| crystal | system | method | remark | result |
|---|---|---|---|---|
| a free-standing (112) film of 8 cation layers cut from tetragonal (P42/nmc) ZrO2 | indexed on a 3.6 × 3.6 × 5.2 Å cell, with 2 × (O replaced by 2 F) on each face per 37 Å² cell | r2SCAN+rVV10 | not checked against measurements | separation of cation layers 1 and 2 (layer 1 outermost, mean of the two faces) 1.750 Å; separation of cation layers 2 and 3 (layer 1 outermost, mean of the two faces) 1.878 Å; separation of cation layers 3 and 4 (layer 1 outermost, mean of the two faces) 1.817 Å; separation of cation layers 4 and 5 (layer 1 outermost, mean of the two faces) 1.836 Å |
| free-standing (011) slab of polar orthorhombic (Pca21) Hf0.5Zr0.5O2 with 8 cation layers | polar direction c, Hf/Zr/Hf/Zr plane sequence, each surface loses 3 O per 37 Å² cell and gains 2 F per O lost | r2SCAN+rVV10 | not checked against measurements | interlayer separation Δz between cation planes 1 and 2 (plane 1 at the positive polar surface) 1.574 Å; interlayer separation Δz between cation planes 2 and 3 (plane 1 at the positive polar surface) 1.928 Å; interlayer separation Δz between cation planes 3 and 4 (plane 1 at the positive polar surface) 1.820 Å; interlayer separation Δz between cation planes 4 and 5 (plane 1 at the positive polar surface) 1.803 Å; interlayer separation Δz between cation planes 5 and 6 (plane 1 at the positive polar surface) 1.773 Å; interlayer separation Δz between cation planes 6 and 7 (plane 1 at the positive polar surface) 1.832 Å |
| t-HfO2 (001) slab in vacuum (P42/nmc, 6 cation layers) | orientation given for a 3.6 × 3.6 × 5.2 Å bulk cell, excess oxygen bound as peroxide, 2 O per 25 Å² cell on each surface | r2SCAN+rVV10 | not checked against measurements; it may have no barrier to the lower form; only metastable | cation sublattice layer spacing L1–L2 (L1 at the face with the higher vacuum level E_vac) 2.628 Å; cation sublattice layer spacing L2–L3 (L1 at the face with the higher vacuum level E_vac) 2.602 Å; cation sublattice layer spacing L3–L4 (L1 at the face with the higher vacuum level E_vac) 2.586 Å; cation sublattice layer spacing L4–L5 (L1 at the face with the higher vacuum level E_vac) 2.584 Å; cation sublattice layer spacing L5–L6 (L1 at the face with the higher vacuum level E_vac) 2.573 Å |